{"compound": "amorphous ZrO2 on amorphous Al2O3", "system": "O atom (bonded to 3 Zr at 2.00 to 2.10 Å; 2.5 Å from the defect's centre; 1.5 Å into the amorphous ZrO2 from the interface) at an O vacancy (charge 0; 1.9 Å into the amorphous ZrO2 from the interface) in a stack", "method": "HSE", "remark": "one small model of the interface", "intrinsic-atomic-orbital (IAO) charge of O (ground state) [e]": -0.74}
{"compound": "monoclinic gallium(III) oxide", "system": "O-site C, threefold O site with two tetrahedral Ga neighbors, charge -1, 1 unpaired electron(s), no free-carrier scattering, 1×10²⁰ cm⁻³, direction-averaged", "method": "r2SCAN + T-matrix and Boltzmann transport", "remark": "this method missed its lab check on dopants that give free carriers; the defect's scattering is probably a little low; leaves out scattering by the defect's spin or reorientation", "lattice thermal conductivity at 200 K [W/(m K)]": 29.0, "lattice thermal conductivity at 400 K [W/(m K)]": 12.8, "lattice thermal conductivity at 600 K [W/(m K)]": 8.36}
{"compound": "C", "space_group": "Fd-3m", "system": "S on C's site next to interstitial H, charge 0, Cs symmetry, local vibrational mode: the highest of 3, mainly a stretch of S-H", "method": "r²SCAN", "isotope shift of the harmonic wavenumber (D in place of the defect's H) [cm-1]": -893.4, "harmonic H/D wavenumber ratio (D in place of the defect's H)": 1.398, "isotope shift of the harmonic wavenumber (³⁴S in place of ³²S at an S 1.28 Å from the defect's H) [cm-1]": -1.9}
{"compound": "edge-site Si(OH)F-Si bond of a Si10 cluster model of H-terminated Si(100), oxidized in water by a H₂O₂ + NH₃ mixture", "system": "nonconcerted oxidation, 3 additional explicit H₂O, 1 M preformed etchant complex", "method": "r2SCAN-D4/SMD//B3LYP-D4", "remark": "this method missed its lab check", "Gibbs energy of the reactant complex relative to the separated reactants (25 °C) [kJ/mol]": -1.0, "Gibbs energy of the first transition state relative to the separated reactants (Si-O forms and H transfer, 25 °C) [kJ/mol]": 37.6, "Gibbs energy of the intermediate relative to the separated reactants (adduct, 25 °C) [kJ/mol]": -1.8, "Gibbs energy of the second transition state relative to the separated reactants (Si-O forms, Si-Si breaks, O-O breaks and H transfer, 25 °C) [kJ/mol]": -15.3, "Gibbs energy of the product complex relative to the separated reactants (25 °C) [kJ/mol]": -511.5}
{"compound": "TiSi₂(131) surface step CH₃CH(CH₃)O(ad) → CH₃CH(CH₂)O(ad) + H(ad) (Strukturbericht C54, Si/Ti-terminated, cell edges a < b < c)", "method": "r2SCAN+rVV10//rev-vdW-DF2", "remark": "the same calculation in rev-vdW-DF2 missed its lab check", "activation barrier from the adsorbed reactant [eV]": 1.40}
{"compound": "clean Cu₂O(111) slab", "system": "surface Cu atom (bonded to 2 O; 0.6 Å below the adsorbate-free surface's top heavy atom) beside reacted 1,3-dimethylimidazol-2-ylidene (turned into C5H8N2O (with O from the slab, with no bond to the surface)), adsorbed at an areal density of 0.81/nm²", "method": "r2SCAN ΔSCF on r2SCAN+rVV10 geometries", "remark": "its lab check passed, but had no case like this; another termination may be more stable; the surface is metastable, as it has a lower form; includes a rearrangement of the slab; other products may be lower; less sure for a transition metal in a compound", "core-level Cu 2p3/2 binding-energy shift (relative to the substrate's own line) [eV]": 0.18, "initial-state part of the Cu 2p3/2 shift (relative to the substrate's own line) [eV]": -0.03, "final-state (screening) part of the Cu 2p3/2 shift (relative to the substrate's own line) [eV]": 0.21}
{"compound": "ordered Hf₀.₅Zr₀.₅O₂", "space_group": "Pc", "system": "defect pair of Hf-site Ta and Hf-site Y, polar orthorhombic phase, Hf and Zr in alternate (001) planes, charge 0, atom: Ta with 7 O at 1.89 to 2.22 Å, part of the defect", "method": "r2SCAN ΔSCF", "remark": "such values missed their lab check, which had only other elements; the frozen core may make Ta's shifts 10 to 20% too large", "core-level Ta 4f binding-energy shift (relative to Ta on Hf's site at charge +1) [eV]": -0.21, "initial-state part of the Ta 4f shift (relative to Ta on Hf's site at charge +1) [eV]": -0.23, "final-state (screening) part of the Ta 4f shift (relative to Ta on Hf's site at charge +1) [eV]": 0.02}
{"compound": "CH₃CH(CH₃)OH* → CH₃CH(CH₂)OH* + H* on Mo(110) precovered with 1.8 CH₂CHCHCH₂/nm²", "system": "supercell area of 1.12 nm²", "method": "harmonic transition-state theory on r2SCAN+rVV10//rev-vdW-DF2", "remark": "the same calculation in rev-vdW-DF2 missed its lab check on clean surfaces' barriers; the layer has a lower arrangement that the search missed; any barrier to entering the layer is left out; may be too fast, as any rise to the separated fragments isn't counted", "log10 of the reaction probability per collision from the gas (300 °C, if the layer doesn't block it)": -1.0}
{"compound": "Sr/Ta co-substituted Pca2₁ ZrO₂ (Sr on 6.25% of cation sites, Ta on 12.5% of cation sites)", "system": "0 GPa, one Zr₂₆Ta₄Sr₂O₆₄ quasirandom supercell, spatially uniform +P to −P switching, cross-plane oxygen motion through Pbcm", "method": "r²SCAN", "remark": "the same calculation in r2SCAN+rVV10 missed its lab check; real films switch at far lower fields", "intrinsic coercive field from the path's steepest slope (forward) [MV/cm]": 13.4, "intrinsic coercive field from the path's steepest slope (backward) [MV/cm]": 14.6}
{"compound": "HCl-modified H:Si(100)-(2×1) (5.1 added HCl/nm², originally one H per dimer atom)", "system": "recoil ejection of Cl from the surface, kick along the outward normal to the Cl atom, which has 1 Cl-Si bond to the surface and is outermost, 1.18 nm² cell at 0 K, one trajectory after a recoil of 4.585 eV, the departing fragment being the kicked atoms with any ligands that hung on them, less any that have broken away", "method": "r2SCAN molecular dynamics", "magnetic moment within the departing fragment's atomic spheres (at 10.37 fs) [μB]": 0.00, "magnetic moment within the departing fragment's atomic spheres (at 22.62 fs) [μB]": 0.00, "magnetic moment within the departing fragment's atomic spheres (at 38.02 fs) [μB]": 0.00, "magnetic moment within the departing fragment's atomic spheres (at 60.02 fs) [μB]": 0.00, "magnetic moment within the departing fragment's atomic spheres (at 123.82 fs) [μB]": 0.06, "magnetic moment within the departing fragment's atomic spheres (at 233.82 fs) [μB]": 0.08}
{"compound": "gaseous WOI2", "system": "name: diiodooxotungsten", "method": "G0W0@ωB97X-D3(BJ)//ωB97X-D3(BJ)", "remark": "not checked against measurements", "binding energy of occupied level 7 (counted from the highest, with levels of like energy grouped) [eV]": 10.7, "binding energy of occupied level 8 (counted from the highest, with levels of like energy grouped) [eV]": 11.2, "binding energy of occupied level 9 (counted from the highest, with levels of like energy grouped) [eV]": 11.4, "binding energy of occupied level 10 (counted from the highest, with levels of like energy grouped) [eV]": 12.3, "binding energy of occupied level 11 (counted from the highest, with levels of like energy grouped) [eV]": 12.6, "binding energy of occupied level 12 (counted from the highest, with levels of like energy grouped) [eV]": 13.8}
{"compound": "KNbO₃ perovskite", "system": "(110)-oriented film under +2% biaxial strain, monoclinic Cm phase, pseudocubic axes with a ≤ b", "method": "r2SCAN+rVV10", "remark": "not checked against measurements; functionals give different space groups; one mode may be slightly unstable", "lattice constant a [Å]": 4.021, "lattice constant b [Å]": 4.023, "lattice constant c [Å]": 4.087, "volume per formula unit [Å³]": 66.07, "mean bond angle at the anions that join octahedra [degrees]": 170.3, "largest deviation of a cell angle from 90° [degrees]": 1.9}
{"compound": "diffusion of the pair of substitutional Cu and a vacancy on N sites along the Σ13 (510)[001] symmetric tilt grain boundary in rock-salt TiN", "method": "RPBE", "remark": "not checked against measurements; a path might leave an antisite behind", "migration barrier (along [1-50]) [eV]": 5.17, "migration barrier in the easiest direction minus the bulk's [eV]": -0.02, "migration barrier in the easiest direction minus the bulk's, plus the segregation energy [eV]": -3.72}
{"compound": "hcp Ru symmetric tilt grain boundary with boundary plane (101̄3) and tilt axis [12̄10]", "system": "pulled along its normal at 0 K with the lateral lattice held, 44-site bicrystal 2.7 Å across at its narrowest with boundaries 13 Å apart", "method": "GGA-PBEsol", "remark": "not checked against measurements; too small to tell from the scatter between runs", "change in the ideal tensile strength from the perfect crystal's (that being pulled the same way in its smallest cell) [%]": -6.1}
{"compound": "F⁻ cleavage of the Si-O bond in Si(C₆H₅)(OH)₂-OSiH₃, a cluster model of a low-k film or silane monolayer, in aqueous solution", "system": "3 extra explicit H2O, [etchant] = 1 M, associative pathway", "method": "ωB97M-V/SMD//B3LYP-D4", "remark": "this method missed its lab check", "Gibbs energy of the reactant complex relative to the separated reactants (25 °C) [kJ/mol]": 10.4, "Gibbs energy of the first transition state relative to the separated reactants (Si-F forms, 25 °C) [kJ/mol]": 29.9, "Gibbs energy of the intermediate relative to the separated reactants (adduct, 25 °C) [kJ/mol]": 28.7, "Gibbs energy of the second transition state relative to the separated reactants (Si-O breaks, 25 °C) [kJ/mol]": 57.7, "Gibbs energy of the product complex relative to the separated reactants (25 °C) [kJ/mol]": 30.4}
{"compound": "a-GaZnO (Ga:Zn = 2:1)", "system": "Zn atom (bonded to 4 O and 1 H; to 4 O without the defect; 1.98 Å from the defect) at an O vacancy with one H 3.5 Å away (charge -1; as H on metal; the missing O was bonded to 2 Ga and 1 Zn; the metals nearest to the vacant site are Ga at 1.3 Å, Ga at 1.8 Å, Zn at 2.1 Å, Ga at 3.2 Å and Ga at 3.5 Å)", "method": "HSE06 on r2SCAN geometries", "remark": "such values missed their lab check; a learned potential made the glass; metals trap two of the electrons; the sign means little, as η is near 1", "quadrupole coupling C_Q of ⁶⁷Zn [MHz]": 16.9}
{"compound": "AlH adspecies on the Al termination of NiAl(100)", "method": "optB88-vdW//rev-vdW-DF2", "remark": "the same calculation in rev-vdW-DF2 missed its lab check", "formation energy (against Al(s) and H2(g)) [eV]": -0.89}
{"compound": "the gas-phase dissociative electron attachment e⁻ + Hf(NMe2)3(SMe) → Hf(NMe2)2(SMe) + NMe2⁻", "method": "ωB97M-V//ωB97X-D3(BJ)", "remark": "not checked against measurements", "thermochemical threshold energy at 0 K [eV]": 3.77}
{"compound": "4H-silicon carbide", "system": "defect pair of a C self-interstitial and O in an interstitial position, 4H polytype, charge -2, C1 symmetry, local vibrational mode: the 4th highest of 4 found about its light atoms, in a phonon gap", "method": "r²SCAN", "remark": "its lab check passed, but had no case like this", "isotope shift of the harmonic wavenumber (¹³C in place of ¹²C at the defect's C) [cm-1]": -2.1, "isotope shift of the harmonic wavenumber (¹⁸O in place of ¹⁶O at the defect's O) [cm-1]": -1.3}
{"compound": "CF adsorbate on a hydroxylated TiO₂(001) anatase surface with a terminal OH coverage of 4.7 per nm²", "system": "coverage 0.78 per nm², reacted: split into CO (with O from the surface, unbound) and F (on Ti), 1 C-F bond opened", "method": "RPBE-D3//r2SCAN+rVV10", "remark": "not checked against measurements; electrons probably enter the slab's conduction band, so it's sensitive to the cell and method; the real surface's reconstruction is left out; other products may be lower", "reactive adsorption energy from the gas (negative if exothermic) [eV]": -4.34}
{"compound": "In-site-doped In₂O₃ (Ia-3) with [Mn]/([Mn] + [In]) = 3.12% (9.5×10²⁰ cm⁻³)", "system": "neutral dopant in a periodic supercell, site coordinated by 6 O, undoped r2SCAN lattice parameters, site symmetry 2, without SOC", "method": "HSE06 on r2SCAN geometries", "remark": "not checked against measurements; another form is close in energy, and other methods may prefer it", "mean energy of the minority-spin Mn d level in the conduction band (above the valence band edge) [eV]": 6.00, "bottom of the minority-spin Mn d level in the conduction band (above the valence band edge) [eV]": 5.59, "top of the minority-spin Mn d level in the conduction band (above the valence band edge) [eV]": 6.55, "filling of the minority-spin Mn d level in the conduction band [%]": 0.0, "share on Mn of the minority-spin Mn d level in the conduction band [%]": 66}
{"compound": "a-InGaZnO₄ obtained at a quenching rate of 3 K ps⁻¹", "system": "O atom (neighbours Ga at 1.79 Å (which has 4 O), In at 2.08 Å (6 O), In at 2.19 Å (6 O)), pristine, quenched model 7, 1 eV broadening, energies calibrated against the measured ZnO peak", "method": "LAK with a full core hole on r2SCAN geometries", "remark": "such values missed their lab check; a learned potential made the glass", "onset of the O K-edge absorption (where the cross-section reaches 0.25 Mb) [eV]": 531.95, "centroid of the O K-edge absorption (over 528 to 548 eV) [eV]": 538.74, "peak energy of the O K-edge absorption (1st of 3 peaks) [eV]": 533.2, "peak energy of the O K-edge absorption (2nd of 3 peaks) [eV]": 535.5, "peak energy of the O K-edge absorption (3rd of 3 peaks) [eV]": 546.9}
{"compound": "the intermediate in the aqueous cleavage of the Si-O bond of Si(OSiH3)3-OH (a cluster model of SiO2) by OH⁻ with N(CH3)4⁺", "system": "3 further explicit waters, etchant at 1 mol/L, its parts already together, associative path; at this point: adduct", "method": "B3LYP-D4/C-PCM", "Si-O distance (bond to the leaving group) [Å]": 1.696}
{"compound": "SiO₂(101) (α-cristobalite, 4.9 single silanols/nm²)", "system": "band of the Si-O stretch of OH bonded to Si (mixed with the bend of OH bonded to Si; motion of the slab's own bonds; 8 modes per cell) at the reacting site before the step In-O-H* + HfCl4 → In-O-HfCl3* + HCl (earlier: InMe3 binds at O-H and loses Me as CH4, then H2O replaces the grafted group's Me with OH, releasing CH4 (twice)), 1.6 nm² surface cell", "method": "rev-vdW-DF2", "mean length of the stretching bonds [Å]": 1.636}
{"compound": "Ge(111), with one H on each top Ge atom", "system": "reaction Ge-H* + TiCl4 → Ge-TiCl3* + HCl (ligand exchange on a hydrogen-ended surface), 1.25 nm² supercell", "method": "transition-state theory on HSE06-D3(BJ)//r2SCAN+rVV10 with a ωB97M-V cluster correction", "remark": "not checked against measurements", "log10 of the rate of crossing the barrier in s⁻¹ (from the gas at 1 Torr, per free site, 100 °C)": -16.9, "log10 of the rate of crossing the barrier in s⁻¹ (from the gas at 1 Torr, per free site, 200 °C)": -13.0, "log10 of the rate of crossing the barrier in s⁻¹ (from the gas at 1 Torr, per free site, 300 °C)": -10.4, "log10 of the rate of crossing the barrier in s⁻¹ (from the gas at 1 Torr, per free site, 400 °C)": -8.5, "log10 of the rate constant of crossing the barrier in s⁻¹ (from the adsorbed state, 100 °C)": -11.1, "log10 of the rate constant of crossing the barrier in s⁻¹ (from the adsorbed state, 200 °C)": -6.1}
{"compound": "a-InGaO (In:Ga = 2:1)", "system": "O atom (neighbours Ga at 1.81 Å (which has 4 O), Ga at 2.00 Å (5 O), In at 2.19 Å (6 O)), pristine, quenched model 1, 1 eV broadening, energies calibrated against the measured ZnO peak", "method": "LAK with a full core hole on r2SCAN geometries", "remark": "not checked against measurements; a learned potential made the glass", "peak cross-section of the O K-edge absorption (1st of 2 peaks) [Mb]": 1.16, "peak cross-section of the O K-edge absorption (2nd of 2 peaks) [Mb]": 0.65}
{"compound": "indium phosphide", "system": "antisite In on the P sublattice, charge +3, spin 1/2, about Cs symmetry, nucleus: In with 4 P at 2.54 to 2.57 Å, 6.52 Å from the atom with the most spin, mean of 2 alike", "method": "PBEsol on HSE06 geometries", "remark": "this charge is never the stable one; the isotropic part lacks core polarization", "isotropic ¹¹⁵In hyperfine coupling a [MHz]": 22.4, "axial ¹¹⁵In hyperfine coupling b (A∥ = a + 2b) [MHz]": 4.42}
{"compound": "homogeneous gas-phase silylation step YCl₃ + Si₂Cl₆ → Y(SiCl₃)Cl₂ + SiCl₄", "method": "CCSD(T)//ωB97X-D3(BJ)", "remark": "not checked against measurements; a species has a lower isomer; an atom bridges the metal and another atom in the product", "reaction enthalpy at 298 K [kJ/mol]": 57.3}
{"compound": "one Pb atom adsorbed on a monolayer of h-BN", "method": "transition-state theory on rev-vdW-DF2 with r2SCAN+rVV10's prefactor", "remark": "the same calculation in r2SCAN+rVV10 missed its lab check on barriers; the search for paths was incomplete; a saddle lies slightly off the traced path; only a scale, as the barrier is under 3 kT", "rate per path of hopping in the easiest direction (400 °C) [s⁻¹]": 9.8e+10}
{"compound": "bixbyite indium(III) oxide", "system": "In-site Mo, charge +2, spin 1/2, on the In site with 6 O at a mean 2.19 Å, about C2 symmetry, nucleus: In with 6 O at 2.14 to 2.42 Å, 3.43 Å from the atom with the most spin, mean of 2 alike", "method": "PBEsol on HSE06 geometries", "remark": "the isotropic part lacks core polarization", "isotropic ¹¹⁵In hyperfine coupling a [MHz]": 88.2, "axial ¹¹⁵In hyperfine coupling b (A∥ = a + 2b) [MHz]": 0.78}
{"compound": "the reaction SiH3Cl* → SiH3* + Cl* on Co/Si-terminated CoSi(100) precovered with 4.3 PF3 per nm²", "system": "1.17 nm² cell", "method": "harmonic transition-state theory on optB88-vdW//rev-vdW-DF2", "remark": "the same calculation in rev-vdW-DF2 missed its lab check on clean surfaces' barriers; it may split as it lands", "log10 of the forward rate constant in s⁻¹ (200 °C)": 3.6, "log10 of the forward rate constant in s⁻¹ (300 °C)": 5.1, "log10 of the forward rate constant in s⁻¹ (400 °C)": 6.1}
{"compound": "the gas-phase dissociative electron attachment e⁻ + NiCl2(SMe2) → NiCl(SMe2)⁻ + Cl", "method": "CCSD(T)//ωB97X-D3(BJ)", "remark": "not checked against measurements; a large triples correction", "thermochemical threshold energy at 0 K [eV]": 1.85}